With transition-state theory on rev-vdW-DF2//r2SCAN+rVV10, we obtain for the reaction MoCl5 → MoCl4* + Cl* at a full inhibitor layer of methanesulfonic acid (bound by MeSO3H → CH3SO3* + ½ H2; 5.9 per nm²), less one molecule per cell, on clean Mo(110) (1.54 nm² cell, gas at 10 Pa) (remark: not checked against measurements; a higher saddle may lie on the way; an unconfirmed saddle; each molecule is taken to wait as the bound ion; the adsorbed precursor is ionized, so this holds only at about one per cell; the reference layer relaxed to a lower form; with estimated vibrations) a log10 of the rate constant from the adsorbed state in s⁻¹ at 400 °C of -5.7.
Calculations on the reaction AcOH → OAc* + H* (by O-H scission, opening one of the surface's Si-Si bonds; AcOH = acetic acid) on Si(100)-(2×1):H with one H per dimer atom (1.18 nm² cell, gas at 10 Pa) with transition-state theory on optB88-vdW//r2SCAN+rVV10 (remark: r2SCAN+rVV10 missed its lab check on sticking probabilities; with estimated vibrations) yield a log10 of the rate constant from the adsorbed state in s⁻¹ at 250 °C of -2.0.
With transition-state theory on optB88-vdW//r2SCAN+rVV10, we obtain for the reaction [C5H9O2]* + HfCl4 → Cl* + [C5H9O2]HfCl3 at a full inhibitor layer of pivalic acid (bound by tBuCOOH + OH* → C5H9O2* + H2O; 2.8 per nm²) on amorphous SiO2 with 4.1 OH per nm² (1.45 nm² cell, gas at 10 Pa) (remark: not checked against measurements; a higher saddle may lie on the way; one patch of a glass that a learned potential made; the slab has a lower form; with estimated vibrations) a log10 of the rate constant from the adsorbed state in s⁻¹ at 250 °C of 2.1.
With transition-state theory on optB88-vdW//r2SCAN+rVV10, we obtain for the reaction AlEt3 → AlEt2* + Et* (AlEt3 = triethylaluminium) at a full inhibitor layer of aniline (bound by aniline → C6H6N* + ½ H2; 2.0 per nm²), less one molecule per cell, on clean W(110) (1.48 nm² cell, gas at 10 Pa) (remark: not checked against measurements; an unconfirmed saddle; with estimated vibrations) a log10 of the rate constant from the adsorbed state in s⁻¹ at 250 °C of 11.6.
Calculations on the reaction [CH3O]* + Ru(EtCp)2 → EtCp* + [CH3O]Ru(EtCp) (Ru(EtCp)2 = bis(ethylcyclopentadienyl)ruthenium) at a full inhibitor layer of trimethoxy(propyl)silane (bound by Si(nPr)(OMe)3 → SiC5H13O2* + CH3O*; 1.7 per nm²) on pristine TiN(100) (1.78 nm² cell, gas at 10 Pa) with transition-state theory on optB88-vdW//r2SCAN+rVV10 (remark: not checked against measurements; from a constrained structure, not a true saddle; its electronic state is in doubt; with estimated vibrations) yield a log10 of the rate constant from the adsorbed state in s⁻¹ at 250 °C of -43.8.
With transition-state theory on rev-vdW-DF2//r2SCAN+rVV10, we obtain for the reaction HfCl4 → HfCl4* (between the inhibitors) at a full inhibitor layer of trimethoxy(propyl)silane (bound by Si(nPr)(OMe)3 + H* → SiC5H13O2* + CH4O; 2.0 per nm²) on amorphous TiO2 with 4.1 OH per nm² (1.46 nm² cell, gas at 10 Pa) (remark: not checked against measurements; from a constrained structure, not a true saddle; one patch of a glass that a learned potential made; the top may be a constrained point on the way into the layer; with estimated vibrations) a log10 of the rate constant from the adsorbed state in s⁻¹ at 250 °C of 4.1.
With transition-state theory on optB88-vdW//r2SCAN+rVV10, we obtain for the reaction pyridine → C5H4N* + H* (by C-H scission) on disordered RuO2 layer on Ru(0001), with 3.8 OH per nm² (a model of ruthenium's native oxide) (1.57 nm² cell, gas at 10 Pa) (remark: r2SCAN+rVV10 missed its lab check on sticking probabilities; includes a rearrangement of the surface; its electronic state is in doubt; one patch of a glass that a learned potential made; with estimated vibrations) a log10 of the rate constant from the adsorbed state in s⁻¹ at 250 °C of -1.2.
With transition-state theory on rev-vdW-DF2//r2SCAN+rVV10, we obtain for the reaction SiMe3(NMe2) → SiMe3* + NMe2* (with further changes of bonds; SiMe3(NMe2) = (dimethylamino)trimethylsilane) on Cu$_{2}$O(100) with 5.6×10¹⁴ cm⁻² bridging OH (copper native oxide model) (1.43 nm² cell, gas at 10 Pa) (remark: this method missed its lab check on sticking probabilities; with estimated vibrations) a log10 of the rate constant from the adsorbed state in s⁻¹ at 250 °C of -3.6.
With transition-state theory on optB88-vdW//r2SCAN+rVV10, we obtain for the reaction Ru(EtCp)2 → C14H17Ru* + H* (by C-H scission; Ru(EtCp)2 = bis(ethylcyclopentadienyl)ruthenium) at a full inhibitor layer of hexafluoroacetylacetone (enol) (bound by Hhfac → C5HO2F6* + ½ H2; 2.5 per nm²), less one molecule per cell, on clean Ru(0001) (1.57 nm² cell, gas at 10 Pa) (remark: not checked against measurements; with estimated vibrations) a log10 of the rate constant from the adsorbed state in s⁻¹ at 250 °C of 10.7, a log10 of the reverse rate constant in s⁻¹ at 250 °C of 10.2 and a log10 of the reactive uptake coefficient at 250 °C of 0.0.
With transition-state theory on optB88-vdW//r2SCAN+rVV10, we obtain for the reaction Si(nBu)(OH)3 → C4H11O3Si* + H* (by C-H scission; Si(nBu)(OH)3 = butyltrihydroxysilane) on clean Cu(111) (0.88 nm² cell, gas at 10 Pa) (remark: r2SCAN+rVV10 missed its lab check on sticking probabilities; crowded by its periodic images; with estimated vibrations) a log10 of the rate constant from the adsorbed state in s⁻¹ at 250 °C of -1.7.
With transition-state theory on rev-vdW-DF2//r2SCAN+rVV10, we obtain for the reaction Mo(MeCp)(CO)2(NO) → Mo(MeCp)(CO)(NO)* + CO (Mo(MeCp)(CO)2(NO) = dicarbonyl(methylcyclopentadienyl)(nitrosyl)molybdenum) at a full inhibitor layer of (dimethylamino)trimethylsilane (bound by SiMe3(NMe2) + H* → SiC3H9* + C2H7N; 2.7 per nm²) on amorphous Al$_{2}$O$_{3}$ surface with an OH density of 7.2 nm⁻² (1.11 nm² cell, gas at 10 Pa) (remark: not checked against measurements; an unconfirmed saddle; one patch of a glass that a learned potential made; the slab has a lower form; with estimated vibrations) a log10 of the rate constant from the adsorbed state in s⁻¹ at 250 °C of -16.3.
With transition-state theory on optB88-vdW//r2SCAN+rVV10, we obtain for the reaction [C2H3O2]* + Ru(tmm)(CO)3 → [C2H3O2]Ru(tmm)(CO)2* + CO (Ru(tmm)(CO)3 = tricarbonyl(trimethylenemethane)ruthenium) at a full inhibitor layer of acetic acid (bound by AcOH → C2H3O2* + ½ H2; 6.8 per nm²), less one molecule per cell, on clean Co(0001) (1.47 nm² cell, gas at 10 Pa) (remark: not checked against measurements; an upper limit; from a constrained structure, not a true saddle; the true top may be higher; with estimated vibrations) a log10 of the rate constant from the adsorbed state in s⁻¹ at 250 °C of -4.3.